Calculations on a Hf atom (bonded to 6 O at 2.06 to 2.29 Å; 0.0 Å from the defect's centre; 2.0 Å into the amorphous HfO2 from the interface) at a regular Hf atom (as a self-trapping site) (charge -1; spin moment 1 μB; 2.0 Å into the amorphous HfO2 from the interface) in a stack of amorphous HfO2 on amorphous SiO2 with HSE06 (remark: one small model of the interface; includes a wider rearrangement of the stack) yield a ground-state IAO charge of Hf of 1.38 e.

Calculations on a Hf atom (bonded to 7 O at 2.06 to 2.46 Å; 2.0 Å from the defect's centre; 1.4 Å into the orthorhombic Hf0.5Zr0.5O2 from the interface) at an O vacancy (charge +2; 0.3 Å into the orthorhombic Hf0.5Zr0.5O2 from the interface) in a stack of layer of (100)-oriented o-Hf₀.₅Zr₀.₅O₂ with an amorphous SiO₂ underlayer with HSE06 (remark: one small model of the interface; the alloy is an ordered stand-in; includes a wider rearrangement of the stack; atoms move off their sites; the defect has rebonded away from its first site) yield a ground-state IAO charge of Hf of 1.59 e.

Calculations on a Hf atom (bonded to 6 O at 1.95 to 2.48 Å; 0.8 Å into the amorphous SiO2 from the SiO2/Hf0.5Zr0.5O2 interface nearest the channel's lower face) in a stack of Hf0.5Zr0.5O2/SiO2 on Si(001) with HSE06 (remark: one small model of the interface) yield a ground-state IAO charge of Hf of 1.65 e.

With HSE06, we obtain for a Hf atom (bonded to 5 O at 2.00 to 2.11 Å and 1 H at 2.13 Å; 1.9 Å into the amorphous HfO2 from the interface) in a stack of overlayer of HfO₂ on (001)-oriented InAs terminated by indium atoms (remark: one small model of the interface) a ground-state IAO charge of Hf of 1.51 e.

With HSE06, we obtain for a Hf atom (bonded to 6 O at 1.97 to 2.24 Å; 2.5 Å from the defect's centre; 0.6 Å into the amorphous HfO2 from the interface) at an O vacancy (charge +2; 1.6 Å into the amorphous In3GaZn2O8 from the interface) in a stack of amorphous HfO2 on amorphous In3GaZn2O8 (remark: one small model of the interface; includes a wider rearrangement of the stack) a ground-state IAO charge of Hf of 1.55 e.

With HSE06, we obtain for a Hf atom (bonded to 5 O at 1.93 to 2.21 Å; 0.5 Å into the amorphous SiO2 from the SiO2/HfO2 interface nearest the channel's upper face) in a stack of Al-incorporated HfO₂/SiO₂ on Si(001) (remark: one small model of the interface) a ground-state IAO charge of Hf of 1.65 e.